DFT results

bare Cu(111) vs. methylated amorphous SiO2 standing in for SiOCH, σ(Si-CH3) = 2.8 nm⁻², σ(OH) = 1.4 nm⁻², initial uptake of bis(ethylcyclopentadienyl)ruthenium after the inhibitor butanethiol (100 Pa; a full layer wherever it stays), precursor pressure at the surface 10 Pa
functional: transition-state theory on r²SCAN+rVV10 (no better than guessing on published processes)
remark: this method missed its lab check on sticking probabilities; first steps on ideal surfaces, not a film's selectivity; one patch of a glass that a learned potential made; the slab may have a lower form; this approach missed its lab check on selectivity; uptake on Cu(111) is rough; uptake on SiOCH may be too high
log10 of the ratio of the uptake rate on Cu(111) to that on SiOCH at 250 °C: -14.1